Simulation summary

An O atom (in C3H7O; bonded to C, and to 2 Zn of the surface) of the adsorbed product of the step Ti(OiPr)4 → Ti(OiPr)3* + OiPr* on pristine wurtzite ZnO(10-10) (adsorption density 0.75 nm⁻²) was studied in r2SCAN+rVV10 (remark: the product may have lower forms), where its bond length O-C equals 1.43 Å, its shortest bond length O-Zn (to the surface) equals 1.97 Å, its longest bond length O-Zn (to the surface) equals 2.06 Å and its height above the adsorbate-free surface's top heavy atom equals 1.4 Å.

Within RPBE//r2SCAN+rVV10, the reaction Ga(C2H5)3(g) + H* → Ga(C2H5)2* + C2H6(g) (exchange with a surface group; the molecule's C atom bonds to the surface group's H atom, and the rest of the molecule stays on the surface) at a surface N adatom on H-covered AlN(0001) with a 2×2 N-adatom reconstruction (A = 1.00 nm² per surface cell) (remark: not checked against measurements; a higher saddle may lie on the way; a lower path may exist; the saddle covers only a later part of the step; the saddle covers only part of the step) is found to have a reverse barrier (from the adsorbed products) of 0.96 eV.